Simulation summary

| Formula | Theory | ΔE vs. initial structure [eV] |
|---|---|---|
| Si: silicon with 1 Au, 2 C and 2 H added, and 2 Si removed, structure 3a953e | PBEsol | -0.42 |